Formula & Space group & Theory & Result \\
\hline
SrN & #12 & DFT (r2SCAN) & largest atomic magnetic moment 0.25 μB; magnetic polarization J 0.00 T; FM stabilisation energy against the most favourable competing order -63 meV per magnetic atom \\
SrZnNF & #129 & r2SCAN+rVV10 & density ρ 5.52 g/cm^3; energy relative to competing phases 112 meV per atom; atomization energy per atom 4.13 eV atom⁻¹ \\
Ba2Mn2CuGaP4 & #137 & DFT (r2SCAN) & largest atomic magnetic moment 3.66 μB; magnetic polarization J 0.00 T; magnitude of the spin polarisation P at the Fermi energy 0.0 %; FM stabilisation energy against the most favourable competing order -505 meV per magnetic atom \\
6H-BaFeO2F & - & hybrid DFT (HSE06) & theoretical energy gap 3.28 eV \\
VMoO5 & #40 & DFT (r2SCAN) & net spin moment 0.00 μ_B/atom \\
Mg5PbBi2 & #160 & DFT (r2SCAN) & volume 28.2 Å³ per atom \\
CsRbBr2 & #123 & an optimally tuned hybrid (PBE-based) & tuned fraction of short-range exact exchange 49.5 %; WF spread Ω for the orbital used to tune the hybrid 2.11 Å² \\
AlOsO4 & #65 & DFT (r2SCAN) & largest atomic magnetic moment 1.04 μB; magnetic polarization J 0.00 T; magnitude of the spin polarisation P at the Fermi energy 0.0 %; FM stabilisation energy against the most favourable competing order -41.4 meV per magnetic atom \\
In2HfSe4 & #156 & DFT (r2SCAN) & formation energy -1.03 eV atom⁻¹ \\
Ba2NiPoO6 & Fm-3m & r2SCAN+U & density ρ 7.51 g/cm^3; energy relative to competing phases -28 meV per atom \\
ZnMnF6 & #148 & r2SCAN+U & volume 11.7 Å³ per atom \\
RuRh3B4 & #187 & DFT (r2SCAN) & volume 10.1 Å³ per atom \\
W3TeSe5 & #12 & r2SCAN+rVV10 & formation energy -0.52 eV atom⁻¹ \\
LaLu2Pt2 & Pnma & DFT-PBEsol & formation energy -0.95 eV atom⁻¹ \\
TcSe2O6 & #44 & hybrid DFT (HSE06) & theoretical energy gap 2.15 eV \\
Li3Co2Fe2O8 & #12 & r2SCAN+U & net spin moment 0.20 μ_B/atom \\